DFT results

DD-PBE0 predicts that a-InGaZnO (In:Ga:Zn = 3:1:1) with one O atom replaced by F (remark: a learned potential made the glass; not checked against measurements; the sites that gave a value needn't be typical; some of the neutral vacancies are shallow in r2SCAN, and may ionise in a larger cell) has a standard deviation over sites of the Fermi level, counted upwards from the conduction band minimum, at which the ion takes two electrons and parts into a neutral O vacancy and a distant ion (charge +1) of 0.31 eV. HISS gives a substitutional fluorine impurity (F_O) in an amorphous oxide of In and Zn in the atomic ratio 2:1 (remark: a learned potential made the glass; not checked against measurements; the sites that gave a value needn't be typical; some of the neutral vacancies are shallow in r2SCAN, and may ionise in a larger cell) a standard deviation over sites of the Fermi level, counted upwards from the conduction band minimum, at which the ion takes two electrons and parts into a neutral O vacancy and a distant ion (charge +1) of 0.32 eV. r²SCAN predicts that a-InGaZnO (In:Ga:Zn = 1:1:2) with one O atom replaced by Cl (remark: a learned potential made the glass; not checked against measurements; the sites that gave a value needn't be typical) has a standard deviation over sites of the Fermi level, counted upwards from the conduction band minimum, at which the ion takes two electrons and parts into a neutral O vacancy and a distant ion (charge +1) of 0.21 eV. DD-PBE0 gives a-InGaZnO (In:Ga:Zn = 2:1:3) with one O atom replaced by F (remark: a learned potential made the glass; not checked against measurements; some of the neutral vacancies are shallow in r2SCAN, and may ionise in a larger cell) a standard deviation over sites of the Fermi level, counted upwards from the conduction band minimum, at which the ion takes two electrons and parts into a neutral O vacancy and a distant ion (charge +1) of 0.31 eV.